Computed values

PbCaRb₂O₄ in #10 / HLE17 / hole effective mass (harmonic mean over directions) 1.817 m₀
V₂LuLaO₈ in #119 / r2SCAN meta-GGA (remark: doubtful) / hole effective mass (harmonic mean over directions) 1.639 m₀
Rb2Li2ZnCdSe4 in C222 / AM05 / hole effective mass (harmonic mean over directions) 0.676 m₀
ordered AgI₀.₇₅Br₀.₂₅ in #121 / MGGAC / hole effective mass (harmonic mean over directions) 0.622 m₀
Cd₃Be₂Se₅ in #160 / LAK / hole effective mass (harmonic mean over directions) 0.418 m₀
TiAg₂BaF₈ in #10 / r2SCAN+rVV10 (remark: doubtful) / hole effective mass (harmonic mean over directions) 4.061 m₀
PbSi₄O₉ in #5 / r2SCAN meta-GGA (remark: doubtful) / hole effective mass (harmonic mean over directions) 2.541 m₀
CsK3Au2BiSb in Pm / r2SCAN+D4 (remark: doubtful) / hole effective mass (harmonic mean over directions) 2.237 m₀